We ran r2SCAN+U on BaVSi2O7 (space group I4/m) and found that its ab-plane effective electron mass is 31 m₀ and its effective electron mass in the c direction is 21 m₀.

We ran r2SCAN+rVV10 on Sr3SeS2 (space group No. 71) and found that its effective electron mass in the b direction is 0.39 m₀, its electron effective mass m_e* along the a direction is 0.42 m₀ and its effective electron mass in the c direction is 0.42 m₀.

We ran DFT-r2SCAN on ordered CuIn0.5Ga0.5O2 (space group No. 164) and found that its ab-plane effective electron mass is 0.49 m₀ and its effective electron mass in the c direction is 0.49 m₀.

We ran DFT-r2SCAN on Li2BaSiO4 (space group No. 185) and found that its ab-plane effective electron mass is 0.53 m₀ and its effective electron mass in the c direction is 0.48 m₀.

We ran r2SCAN+rVV10 on SrCaPI (space group No. 160) and found that its ab-plane effective electron mass is 0.44 m₀ and its effective electron mass in the c direction is 0.48 m₀.

We ran DFT-r2SCAN on scheelite-type BaWO4 (space group I41/a) and found that its ab-plane effective electron mass is 1.9 m₀ and its effective electron mass in the c direction is 9.1 m₀.

We ran DFT-r2SCAN on Y3WO6(BO3) (space group No. 173) and found that its ab-plane effective electron mass is 4.4 m₀ and its effective electron mass in the c direction is 1.7 m₀.

We ran r2SCAN+rVV10 on Cs3CeNd2S6 (space group C2/m) and found that its effective electron mass in the b direction is 0.53 m₀, its electron effective mass m_e* along the a direction is 0.54 m₀ and its conduction-band effective mass normal to the (001) plane is 0.63 m₀.